Calculated properties

compound & case & method & remark & log₁₀ defect diffusivity (cm²/s) at 300 °C along the faster of two perpendicular in-plane axes & log₁₀(δD_s in cm³/s) at 100 °C (faster of two orthogonal surface directions, stoichiometric crystal) & log₁₀(δD_s in cm³/s) at 300 °C (faster of two orthogonal surface directions, stoichiometric crystal) & log₁₀(δD_s in cm³/s) at 400 °C (faster of two orthogonal surface directions, stoichiometric crystal) \\
\hline
Al vacancy on the Ca-terminated (100) surface of C15 Al$_2$Ca & unreconstructed surface, lowest-energy termination & PBEsol + transition-state theory with r²SCAN vibrations & the same calculation in r2SCAN missed its lab check on pure metals' adatoms; its lowest form is Ca vacancy plus Ca on Al's site; this ideal face wouldn't be stable in equilibrium & -7.5 & -24.1 & -18.7 & -17.2 \\